First-principles data

| compound | symmetry | functional | photon energy at which the direct absorption coefficient reaches 1 μm⁻¹ [eV] | calculated onset energy in excess of the band gap Eg [eV] | photon energy at which the direct absorption coefficient reaches 10 μm⁻¹ [eV] | direct contribution to the absorption coefficient at 589 nm [per μm] | maximum theoretical PV efficiency for a 0.5-micrometer-thick absorber (direct absorption only) [%] |
|---|---|---|---|---|---|---|---|
| Bi1 C2 K1 O6 | C2/c | r²SCAN shifted to the HSE06 gap | 5.87 | 0.11 | 6.05 | 0.00 | 0.0 |
| Ba3 Ce1 Mn2 O9 | P-3m1 | r²SCAN+U shifted to the HSE06 gap | 3.04 | 0.06 | 3.13 | 0.00 | 4.3 |
| Ba1 F8 Li2 Pa1 | I-4 | r²SCAN shifted to the HSE06 gap | 4.02 | 0.66 | 6.10 | 0.00 | 0.2 |
| Cs1 H8 N4 Y1 | C2/c | r²SCAN shifted to the HSE06 gap | 4.09 | 0.15 | 5.44 | 0.00 | 0.0 |